We ran hybrid DFT (HSE06) on interstitial Ir in monoclinic HfO2 (P21/c) (net spin 0 μB at charge +1 and 1 μB at charge 0) (remark: one charge is never the lowest (negative U); from an extrapolated curve; such values missed their lab check) and found that its E(q = 0, R_eq of q = +1) − E(q = 0, R_eq of q = 0) is 1.48 eV and its S (q = 0, from the q = +1 geometry) is 69.